PET-OMAD-S (machine-learned potential) predicts that Sc₂CSe (P6₃/mmc, hexagonal) has a bulk modulus B_0 of 114 GPa.

DFT (PBEsol) gives Pd₇Pb (I4/mmm, tetragonal) a bulk modulus B_0 of 181 GPa.

DFT (PBEsol) gives La₂Fe₂AlSiC (Cm, monoclinic) a bulk modulus B_0 of 81 GPa.

PET-OMAD-S (machine-learned potential) gives Ag₃TaSe₂Te₂ (Cmm2, orthorhombic) a bulk modulus B_0 of 23 GPa.

PET-MAD-S 1.6 (machine-learned potential) predicts that InGa6P7 (I-4m2) has a bulk modulus B_0 of 76 GPa.

DFT (PBEsol) gives NbV₂C₂ (R-3m, rhombohedral) a bulk modulus B_0 of 247 GPa.

SevenNet-l3i5 (machine-learned potential) gives Ni₂SnO₄ (Fd-3m, cubic) (remark: not the ground state) a bulk modulus B_0 of 143 GPa.

SevenNet-0 (machine-learned potential) predicts that ZrTi₃Si₂Ge₂ (Pm, monoclinic) has a bulk modulus B_0 of 120 GPa.

hybrid DFT (HSE06) gives MgSc₂SnN₄ (I-42m, tetragonal) a bulk modulus B_0 of 141 GPa.

DFT (LDA) gives YHBrI (P6₃mc, hexagonal) a bulk modulus B_0 of 34 GPa.

MACE-MPA-0 (machine-learned potential) predicts that BaSr₂H₃O₃Br₃ (R3, rhombohedral) has a bulk modulus B_0 of 31 GPa.

DFT (PBEsol) predicts that Rb₂Cs₂Zn₄As₃P (Cm, monoclinic) has a bulk modulus B_0 of 35 GPa.